Crystal & System & Method & Bader charge of the reacting W atom at the transition state [e] & Bader charge of the reacting C atom at the transition state [e] & Bader charge of the reacting H atom at the transition state [e] \\
\hline
bare W(110) & reaction BuNH2 → C4H10N* + H* (by C-H scission; BuNH2 = butylamine), 1.13 nm² cell & r2SCAN+rVV10 & 0.25 & -0.20 & -0.17 \\